(0001) surface of β-Si3N4 bearing 6.0 F and 6.0 NH per nm², recoil ejection of H from the surface, kick 25° from the outward normal at a random open azimuth to the H atom, which has 1 H-N bond to the surface and lies 0.45 Å below the highest atom, 1.50 nm² cell at 0 K; r²SCAN molecular dynamics (remark: not checked against measurements); min. recoil energy required for ejection 5.69 eV; threshold recoil energy normalized to the frozen-atom removal energy 1.13
GaN(10-10) with a single F on each outermost Ga and a single H on each outermost N, recoil ejection of H from the surface, kick along the outward normal to the H atom, which has 1 H-N bond to the surface and lies 0.65 Å below the highest atom, 0.99 nm² cell at 0 K; r²SCAN molecular dynamics (remark: not checked against measurements); min. recoil energy required for ejection 5.33 eV; threshold recoil energy normalized to the frozen-atom removal energy 1.04
fluorinated bixbyite In2O3(111), with 3.4 bridging F per nm², recoil ejection of F from the surface, kick 25° from the outward normal at a random open azimuth to the F atom, which has 2 F-In bonds to the surface and is outermost, 1.78 nm² cell at 0 K; r²SCAN molecular dynamics (remark: not checked against measurements; a weaker kick sends it skimming sideways, and might free it in the end); min. recoil energy required for ejection 6.36 eV; threshold recoil energy normalized to the frozen-atom removal energy 1.22
initially clean Si(100)-p(2×2) (asymmetric dimers) with 6.8 HCl/nm² added, recoil ejection of Cl from the surface, kick along the outward normal to the Cl atom, which has 1 Cl-Si bond to the surface and is outermost, 1.18 nm² cell at 0 K; r²SCAN molecular dynamics (remark: this method missed its lab check on differences between elements' cohesive energies); threshold recoil energy at which the Cl leaves as Cl3Si 4.69 eV